formula; symmetry; system; functional; result; lab value
PtFe₃; R3̄m, no. 166; -; WC; "density of states within about 0.2 eV of the Fermi level 0.767 states/eV per atom; mean Fermi velocity 4.000 10⁵ m/s; spin polarisation near the Fermi level -39.39 %; largest spin moment on one atom 2.661 μB"; PtFe3 (Cu3Au type, Pm-3m): ordered moment 2.7 μB (for Fe, 4.2 K, atomically ordered)
Sn₂Cd₃MgO₆; P3m1, no. 156; -; DFT-LDA; density of states within about 0.4 eV of the Fermi level 0.142 states/eV per atom; -
Sn₂AuCu₂Ag; I4mm, no. 107; -; DFT (PBE); energy of formation 0.0 eV per atom; -
Hf₂PbSrO₆; Amm2, no. 38; uniaxially strained by -0.8% along [010]; PET-OMat-S+D3(BJ) (machine-learned potential); volume 14 Å³ per atom; -